[r2SCAN+D3(BJ)] Ti2PtS4Se2 [P3m1], same cell size and shape as Hf2PtS4Se2: computed band gap Eg = 0.16 eV